formula	space group	theory	result
orthorhombic NbCoAs	Pnma	DFT-r2SCAN	elastic constant (C44) 108 GPa; elastic constant (C55) 98.1 GPa; elastic constant (C66) 122 GPa
V5O12	C2	r2SCAN+U	elastic constant (C44) 24.6 GPa; elastic constant (C55) 24.6 GPa; elastic constant (C66) 39.0 GPa; elastic constant (C15) -4.7 GPa; elastic constant (C25) 2.4 GPa; elastic constant (C35) -2.4 GPa